A neutral Sr vacancy (14-fold site) in Sr3Ga8 in P-1 (44-atom cell) was studied in r²SCAN+SOC, where its density of states within about 0.4 eV of the Fermi energy equals 0.376 states/eV per atom.
Nb_Ti in L12 TiPt3 in Pm-3m (substitution level 1/8) was studied in r²SCAN+SOC, where its density of states within about 0.4 eV of the Fermi energy equals 0.844 states/eV per atom.
Within HSE, Mg_In (site 1 of 3) in Pt3In2 in P63/mmc (substitution level 1/16) is found to have a density of states within about 0.4 eV of the Fermi energy of 0.195 states/eV per atom.
Within r²SCAN, Nb8C3N5 in Amm2 is found to have a density of states within about 0.4 eV of the Fermi energy of 0.429 states/eV per atom.
Zr_Cr (12-fold site) in δ-chromium (substitution level 1/32) was studied in optB88-vdW, where its density of states within about 0.4 eV of the Fermi energy equals 0.952 states/eV per atom.
PdSn4 in Ccce was studied in r²SCAN, where its density of states within about 0.4 eV of the Fermi energy equals 0.370 states/eV per atom.
WTiMo2Se8 in Pmm2 was studied in rVV10, where its density of states within about 0.4 eV of the Fermi energy equals 0.401 states/eV per atom.
Within AM05, Si substituting for Ga (site 1 of 3) in MnGa in R-3m (1 in 13) is found to have a density of states within about 0.4 eV of the Fermi energy of 0.739 states/eV per atom, an electron spin polarization in an energy window around EF of 5.40 % and a max. atomic spin moment ms of 2.603 Bohr magnetons.
Within HSEsol, V4In2CN in P-3m1 is found to have a density of states within about 0.4 eV of the Fermi energy of 0.492 states/eV per atom.
LaScTiIr2 in I-4m2 was studied in r²SCAN, where its density of states within about 0.4 eV of the Fermi energy equals 0.869 states/eV per atom.
Ti5VPd3 in Fmm2 was studied in HSEsol, where its density of states within about 0.4 eV of the Fermi energy equals 0.567 states/eV per atom.
Rh substituting for Zr in rock-salt ZrC in Fm-3m (1 in 16) was studied in HSE, where its density of states within about 0.4 eV of the Fermi energy equals 0.194 states/eV per atom.